## tetragonal α-cristobalite SiO₂(101) slab covered by 2.4 OSi(CH3)3 and 2.4 OH per nm², etch step (*O)Si(CH3)3 + HF(g) + MeOH(g) → (*O)SiF(CH3)2 + CH3OH(g) + CH4(g) (HF replacing CH3, with MeOH as the proton's relay), lateral cell area of 1.63 nm²
transition-state theory on ωB97M-V//r2SCAN+rVV10 with a CCSD(T) cluster correction results
remark: r2SCAN+rVV10 missed its lab check on barriers
log10 k_ads→TS (s⁻¹) at 25 °C, adsorbed state as reactant: -27.7
log10 k_ads→TS (s⁻¹) at 250 °C, adsorbed state as reactant: -10.7
log10 k_ads→TS (s⁻¹) at 600 °C, adsorbed state as reactant: -1.6

## Ge(111) with a single hydrogen atom chemisorbed on each first-layer germanium atom, etch step (*Ge)SiHF2 → *GeH + SiF2(g) (SiF2 leaving), periodic slab with a lateral area of 1.25 nm²
transition-state theory on r2SCAN+rVV10 results
remark: this method missed its lab check on barriers
log10(k/s⁻¹) for barrier crossing at 25 °C: -26.8
log10(k/s⁻¹) for barrier crossing at 250 °C: -9.7
log10(k/s⁻¹) for barrier crossing at 600 °C: -0.5

## W(110) with 0.9 F per nm² on its terrace, etch step *WO + *F → WOF(g) (the W is an adatom, and takes F from the terrace), 1.13 nm² cell
transition-state theory on rev-vdW-DF2//r2SCAN+rVV10 results
remark: not checked against measurements; a higher saddle may lie on the way; the products lie above the transition state; the saddle may be that of another motion
log10 of the rate constant for crossing the barrier (in s⁻¹) at 25 °C: 9.0
log10 of the rate constant for crossing the barrier (in s⁻¹) at 250 °C: 10.6
log10 of the rate constant for crossing the barrier (in s⁻¹) at 600 °C: 11.5

## α-AlF₃(011̄2) with one extra AlF₃ formula unit, ligand transfer F* + AlCl3 → Cl* + AlFCl2, which hands Cl to the added Al atom (originally bonded to 5 F), lateral cell area of 1.92 nm²
transition-state theory on HSE06-D3(BJ)//r2SCAN+rVV10 results
remark: r2SCAN+rVV10 missed its lab check on barriers; a higher saddle may lie on the way; a lower path may exist; the barrier may be largely the molecule's release from another site; the products lie above the transition state
log10 k_ads→TS (s⁻¹) at 150 °C, adsorbed state as reactant: -8.6
log10 k_ads→TS (s⁻¹) at 250 °C, adsorbed state as reactant: -4.3
log10 k_ads→TS (s⁻¹) at 350 °C, adsorbed state as reactant: -1.4